Calculated properties

We ran r2SCAN on SnBrF (space group No. 14) and found that its ΔH_f is -1.64 eV atom⁻¹. When Ca3Zr2Ta2O12 (space group P-1) is calculated with r2SCAN, the ΔH_f is -3.43 eV atom⁻¹. We ran r2SCAN+rVV10 on MgHgSn (space group No. 216) and found that its ΔH_f is -0.02 eV atom⁻¹. We ran r2SCAN on CdZnSb3As (space group P41) and found that its ΔH_f is -0.08 eV atom⁻¹.